rev-vdW-DF2 run on Ru(acac)3 adsorbed on Ru(0001) precovered with 13.2 Al per nm², 1.59 nm² cell, acac: acetylacetonate (remark: the surface itself rearranges; the search may have missed a lower arrangement of the layer) finished: ΔΦ_ads = -0.95 eV
rev-vdW-DF2 run on MoO2(acac)2 adsorbed on Mo(321), acac: acetylacetonate (remark: some starts fell apart, so it may be short-lived) finished: ΔΦ_ads at an area of 1.67 nm² per adsorbate = -0.65 eV